[LDA on PBEsol geometries] RuAl [Pm-3m], random distribution of Ag on the Ru sublattice, 2.8 defects per 100 lattice sites, i.e. 6% of the Ru sublattice: density of states at the Fermi level = 0.74 states/(eV atom)
[PBEsol on HSE06 geometries] HfZrO4 [Pc], Ga(Hf)-F(O) associate, polar orthorhombic phase, Hf and Zr in alternate (001) planes, charge +1, spin 1/2, on the O site with 2 Hf and 1 Zr at a mean 2.11 Å, about C1 symmetry, nucleus: Zr with 7 O at 2.02 to 2.37 Å, 2.37 Å from the atom with the most spin (remark: a lower, rearranged state exists; the isotropic part is numerically unsure by about 3 MHz; the isotropic part lacks core polarization): isotropic ⁹¹Zr hyperfine coupling a = 7.18 MHz
[r2SCAN+rVV10] bare monoclinic ZrO2(-111), Cl atom (bonded to 2 Zr of the surface) of reacted SiMeCl3 (split into CH3Cl2Si (on O and Zr) and Cl (on Zr)), coverage 0.75 per nm² (remark: other products may be lower): shortest bond length Cl-Zr (to the surface) = 2.64 Å, longest bond length Cl-Zr (to the surface) = 2.93 Å, height above the adsorbate-free surface's top heavy atom = 0.9 Å
[ωB97M-V/SMD//B3LYP-D4] Si-Cl bond breaking on halogen-etched silicon with H2O as the attacking species (Si(SiH3)3-Cl cluster, aq.), 4 additional explicit water molecules, pure water, associative mechanism (remark: this method missed its lab check): Gibbs energy of the reactant complex relative to the separated reactants (25 °C) = 24.4 kJ/mol, Gibbs energy of the first transition state relative to the separated reactants (Si-O forms, 25 °C) = 27.8 kJ/mol, Gibbs energy of the intermediate relative to the separated reactants (adduct, 25 °C) = 21.5 kJ/mol, Gibbs energy of the second transition state relative to the separated reactants (Si-Cl breaks and H transfer, 25 °C) = 22.3 kJ/mol, Gibbs energy of the product complex relative to the separated reactants (25 °C) = 10.4 kJ/mol